Computed values

The (0 0 1) facet of FePt₂ (#139) (5.7 Å film) was studied in DFT (r2SCAN), where its work function equals 5.1 eV.
Within r2SCAN+SOC, the (112̄0) facet of Sr₂AuAl (#160) (9.0 Å film) is found to have a work function of 3.0 eV.
Within DFT (r2SCAN), the (112̄0) facet of Sc₂N (#186) (4.8 Å film) is found to have a work function of 3.0 eV.
Within DFT (r2SCAN), a slab model of the (101̄0) surface of La₃Pd₆Zn₂Al (about 10 Å thick (on the ordered crystal's own axes), with Y for the outermost La) (remark: doubtful: the cells may differ in a second way, such as a distortion that only some of them made, so their differences needn't come from the stated change) is found to have a work function of 4.0 eV.
Within DFT (r2SCAN), the (010) surface of FeIr4Rh3 (C2/m) (5.4 Å film) is found to have a work function of 4.9 eV.
Within r2SCAN+D3(BJ)-ATM, the (112̄0) facet of Ba₂MgSn₆ (#164) (13.9 Å film) is found to have a work function of 3.9 eV.
Within DFT-PBEsol, the (112̄0) facet of V₃Ru₄Zn (#166) (8.4 Å film) is found to have a work function of 4.9 eV.
The (001) surface of YCo4Sn2Ge4 (I-42m) (12.5 Å film) was studied in DFT (LDA), where its work function equals 4.9 eV.
Within DFT-PBEsol, the (1 0 0) facet of IrBiSb (#14) (18.3 Å film) is found to have a work function of 4.4 eV.
Within TM, the (11-20) surface of SrAu3 (R-3m) (11.7 Å film) is found to have a work function of 4.0 eV.
Within HISS, the (112̄0) facet of IrRhZn₄Si₂ (#187) (6.0 Å film) (remark: doubtful: the cell's symmetry or starting geometry may have kept it from a lower structure) is found to have a work function of 4.8 eV.
The (1 0 0) facet of WMoCr (#129) (4.6 Å film) was studied in DFT (r2SCAN), where its work function equals 4.0 eV.
Within DFT (r2SCAN), the (0 0 1) facet of LaIrGe₂ (#63) (8.7 Å film) is found to have a work function of 4.0 eV.
Within r2SCAN+rVV10, the (10-11) surface of Ir4Ni (R-3m) (9.3 Å film) is found to have a work function of 5.3 eV.
Within HISS, the (1 0 1) facet of Fe₈Si (#139) (12.5 Å film) (remark: doubtful) is found to have a work function of 3.9 eV.
The (0 0 1) facet of Nb₂Pt₃ (#71) (7.1 Å film) was studied in r2SCAN+SOC, where its work function equals 5.4 eV.